a bilayer of WSSe (Se-W-S from the bottom) on MoSe2 sliding from AbA BcB to AbA CaC stacking (stacking listed bottom to top, anions in uppercase, layers strained to a common in-plane lattice constant) was studied in optB86b-vdW (remark: not checked against measurements), where its lattice constant equals 3.259 Å, its change in the electrostatic potential step (vacuum above minus below) equals 88.3 mV and its switchable 2D polarization (half the magnitude of the change in the vertical dipole per area) equals 0.391 pC/m. a 5-layer stack of WSe2 in AbA BcB CaC AbA BcB stacking (sites lettered from the bottom, anions in capitals) was studied in DFT-LDA (remark: not checked against measurements), where its lattice constant (fixed at the lone layer's) equals 3.252 Å, its electrostatic potential step (vacuum above minus below) equals -264.6 mV and its out-of-plane 2D polarization (positive upward) equals -2.343 pC/m. Within rev-vdW-DF2, few-layer MoS2 (N = 4, stacking order AbA BcB AbA BcB) (site order: bottom to top, uppercase = anion) (remark: not checked against measurements) is found to have a lattice constant (fixed at the lone layer's) of 3.163 Å, an interlayer binding energy (per interface) of 22.65 meV/Å², an electrostatic potential step (vacuum above minus below) of -62.9 mV and an out-of-plane 2D polarization (positive upward) of -0.557 pC/m. Within rev-vdW-DF2, a bilayer of WSSe (S-W-Se from the bottom) on MoSSe (Se-Mo-S from the bottom) sliding from AbA BaB to AbA CbC stacking (stacking listed bottom to top, anions in uppercase, layers strained to a common in-plane lattice constant) (remark: not checked against measurements) is found to have a lattice constant of 3.231 Å, a change in the electrostatic potential step (vacuum above minus below) of 4.2 mV and a switchable 2D polarization (half the magnitude of the change in the vertical dipole per area) of 0.019 pC/m. a 4-layer stack of BN in Ab Bc Cb Bc stacking (site order: bottom to top, uppercase = anion) was studied in rev-vdW-DF2 (remark: not checked against measurements), where its lattice constant (fixed at the lone layer's) equals 2.509 Å, its interlayer binding energy (per interface) equals 21.03 meV/Å², its electrostatic potential step (vacuum above minus below) equals 138.4 mV and its out-of-plane 2D polarization (positive upward) equals 1.225 pC/m. an α-In2Se3 monolayer (+2% in-plane biaxial strain, relaxed starting from a polar phase, metal coordination number 4 in the lower sublayer and 6 in the upper) was studied in DFT (PBEsol) (remark: not checked against measurements), where its lattice constant equals 4.104 Å, its thickness between its outer atomic planes equals 6.64 Å, its height of the middle anion above the metals' mean equals 0.444 Å, its out-of-plane 2D polarization (positive upward) equals -10.61 pC/m, its electrostatic potential step (vacuum above minus below) equals -1.198 V and its mean in-plane 2D stress (positive if tensile) equals 1.76 N/m. a sliding parallel H-MoTe2 bilayer (initial stacking AbA BcB, final stacking AbA CaC) (ε_xx = ε_yy = -4%, atomic planes listed from the bottom, A/B/C for anions and a/b/c for cations) was studied in rev-vdW-DF2 (remark: not checked against measurements), where its lattice constant (fixed at the lone layer's with this strain) equals 3.382 Å, its change in the electrostatic potential step (vacuum above minus below) equals 71.2 mV, its switchable 2D polarization (half the magnitude of the change in the vertical dipole per area) equals 0.315 pC/m, its 2D elastic constant C11 of one layer equals 122.6 N/m and its 2D elastic constant C12 of one layer equals 24.5 N/m. Within DFT-LDA, monolayer Ga2S3 in the α-In2Se3 structure (-2% in-plane biaxial strain, relaxed starting from a polar phase, metal coordination number 4 in the lower sublayer and 6 in the upper) (remark: not checked against measurements) is found to have a lattice constant of 3.484 Å, a thickness between its outer atomic planes of 5.95 Å, a height of the middle anion above the metals' mean of 0.326 Å, an out-of-plane 2D polarization (positive upward) of -13.76 pC/m, an electrostatic potential step (vacuum above minus below) of -1.554 V and a mean in-plane 2D stress (positive if tensile) of -3.39 N/m. Within optB86b-vdW, a 4-layer stack of InSe in AbbA BccB AbbA BaaB stacking (site order: bottom to top, uppercase = anion) (remark: not checked against measurements) is found to have a lattice constant (fixed at the lone layer's) of 4.022 Å, an interlayer binding energy (per interface) of 18.72 meV/Å², an electrostatic potential step (vacuum above minus below) of -2.3 mV and an out-of-plane 2D polarization (positive upward) of -0.020 pC/m. a 5-layer stack of WS2 in AbA CaC BcB CbC BcB stacking (site order: bottom to top, uppercase = anion) was studied in optB86b-vdW (remark: not checked against measurements), where its lattice constant (fixed at the lone layer's) equals 3.168 Å, its interlayer binding energy (per interface) equals 25.25 meV/Å², its electrostatic potential step (vacuum above minus below) equals 115.2 mV and its out-of-plane 2D polarization (positive upward) equals 1.020 pC/m. Within DFT-LDA, a stack of MoSe2, WSe2 and WSe2 (bottom to top) in AbA CaC BcB stacking (stacking listed bottom to top, anions in uppercase, layers strained to a common in-plane lattice constant) (remark: not checked against measurements) is found to have a lattice constant of 3.250 Å, an electrostatic potential step (vacuum above minus below) of 178.9 mV and an out-of-plane 2D polarization (positive upward) of 1.584 pC/m. Within rev-vdW-DF2, a 5-layer stack of GaSe in AbbA CaaC AbbA CaaC AbbA stacking (site order: bottom to top, uppercase = anion) (remark: not checked against measurements) is found to have a lattice constant (fixed at the lone layer's) of 3.783 Å, an interlayer binding energy (per interface) of 15.65 meV/Å², an electrostatic potential step (vacuum above minus below) of 0.0 mV and an out-of-plane 2D polarization (positive upward) of 0.000 pC/m. antiparallel BL SnS2 in the AbC AcB → AbC BaC sliding transition (compressive normal stress of 8 GPa across the layers, letters run bottom to top, capital letters denote anions) was studied in optB86b-vdW (remark: not checked against measurements), where its lattice constant (fixed at the lone layer's) equals 3.669 Å, its change in the electrostatic potential step (vacuum above minus below) equals -188.3 mV, its switchable 2D polarization (half the magnitude of the change in the vertical dipole per area) equals 0.833 pC/m, its 2D elastic constant C11 of one layer equals 73.3 N/m and its 2D elastic constant C12 of one layer equals 17.4 N/m. Within r2SCAN+rVV10, a bilayer of WSSe (S-W-Se from the bottom) on WSSe (Se-W-S from the bottom) sliding from AbA BcB to AbA CaC stacking (site order: bottom to top, uppercase = anion) (remark: not checked against measurements) is found to have a lattice constant (fixed at the lone layer's) of 3.237 Å, a magnitude of the electrostatic potential step across a lone WSSe layer on this lattice of 0.716 V, a change in the electrostatic potential step (vacuum above minus below) of 126.5 mV, a switchable 2D polarization (half the magnitude of the change in the vertical dipole per area) of 0.560 pC/m, an interlayer binding energy of 21.63 meV/Å² and a sliding barrier of 15.25 meV per unit cell. Within rev-vdW-DF2, a bilayer of H-WSTe (S-W-Te from the bottom) on WSe2 sliding from AbA BcB to AbA CaC stacking (sites lettered from the bottom, anions in capitals, strained to a common lattice) (remark: not checked against measurements) is found to have a lattice constant of 3.322 Å, a change in the electrostatic potential step (vacuum above minus below) of 145.7 mV and a switchable 2D polarization (half the magnitude of the change in the vertical dipole per area) of 0.645 pC/m. Within rev-vdW-DF2, a 3-layer stack of WSi2N4 in AbBcBbA BcCaCcB CbBaBbC stacking (site order: bottom to top, uppercase = anion) (remark: not checked against measurements) is found to have a lattice constant (fixed at the lone layer's) of 2.909 Å, an interlayer binding energy (per interface) of 24.84 meV/Å², an electrostatic potential step (vacuum above minus below) of 139.6 mV and an out-of-plane 2D polarization (positive upward) of 1.236 pC/m. Within DFT-LDA, antiparallel BL ZrSe2 in the AbC AcB → AbC BaC sliding transition (ε_xx = ε_yy = +2%, atomic planes listed from the bottom, A/B/C for anions and a/b/c for cations) (remark: not checked against measurements) is found to have a lattice constant (fixed at the lone layer's with this strain) of 3.783 Å, a change in the electrostatic potential step (vacuum above minus below) of -190.0 mV, a switchable 2D polarization (half the magnitude of the change in the vertical dipole per area) of 0.841 pC/m, a sliding barrier of 12.37 meV per unit cell, a sliding barrier per area of 0.998 meV/Å² and a peak interlayer shear stress of 232 MPa. Within DFT-LDA, a bilayer of α-In2Se3-type In2S3 (fourfold side down) sliding from AbBcA BaAcB to AbBcA CbBaC stacking (site order: bottom to top, uppercase = anion) (remark: not checked against measurements; a layer's own planes slip at some shifts, so it may keep its form only by symmetry) is found to have a lattice constant (fixed at the lone layer's) of 3.824 Å. Within r2SCAN+rVV10, a MoS2-WS2-MoS2 sandwich structure with AbA-BaB-AbA stacking order (stacking listed bottom to top, anions in uppercase, layers strained to a common in-plane lattice constant) (remark: not checked against measurements) is found to have a lattice constant of 3.172 Å, a biaxial strain of the MoS2 layer of 0.02 %, a biaxial strain of the WS2 layer of -0.04 %, an interlayer binding energy (per interface) of 22.22 meV/Å², an electrostatic potential step (vacuum above minus below) of 0.0 mV and an out-of-plane 2D polarization (positive upward) of 0.000 pC/m. antiparallel BL HfS2 in the AbC AcB → AbC BaC sliding transition (ε_xx = ε_yy = +2%, atomic planes listed from the bottom, A/B/C for anions and a/b/c for cations) was studied in optB86b-vdW (remark: not checked against measurements), where its lattice constant (fixed at the lone layer's with this strain) equals 3.685 Å, its change in the electrostatic potential step (vacuum above minus below) equals -51.4 mV, its switchable 2D polarization (half the magnitude of the change in the vertical dipole per area) equals 0.228 pC/m, its 2D elastic constant C11 of one layer equals 75.0 N/m and its 2D elastic constant C12 of one layer equals 10.4 N/m. a bilayer of MoSSe (Se-Mo-S from the bottom) on MoSSe (S-Mo-Se from the bottom) sliding from AbA BaB to AbA CbC stacking (site order: bottom to top, uppercase = anion) was studied in r2SCAN+rVV10 (remark: not checked against measurements), where its lattice constant (fixed at the lone layer's) equals 3.236 Å, its magnitude of the electrostatic potential step across a lone MoSSe layer on this lattice equals 0.741 V, its interlayer binding energy (in AbA BaB stacking) equals 21.86 meV/Å², its sliding barrier (out of AbA BaB stacking) equals 26.24 meV per unit cell, its sliding barrier per area (out of AbA BaB stacking) equals 2.895 meV/Å² and its sliding barrier (out of AbA CbC stacking) equals 2.53 meV per unit cell.